Calculated properties

r2SCAN meta-GGA run on TaMo8 intermetallic (I4/mmm, no. 139), pressurized to 4.5 GPa finished: near-Fermi-level density of states (DOS, window half-width ≈ 0.2 eV) = 0.481 states/eV per atom
r2SCAN meta-GGA run on La4Pd3O8 (I4/mmm) finished: V/N = 15 Å^3/atom
HSE06 hybrid DFT run on WRu2 intermetallic (P-1, no. 2) finished: near-Fermi-level density of states (DOS, window half-width ≈ 0.2 eV) = 0.561 states/eV per atom, G_VRH = 136.7 GPa, E_VRH = 359.9 GPa, polycrystalline Poisson's ratio ν (Hill average) = 0.316, polycrystalline longitudinal sound velocity = 5.834 km/s, transverse sound velocity v_t of the polycrystalline aggregate = 3.025 km/s
r2SCAN meta-GGA run on Mg3ZnCd intermetallic (Imm2, no. 44), pressurized to 1.5 GPa (remark: without LO-TO splitting) finished: highest optical phonon frequency at Γ = 292 cm⁻¹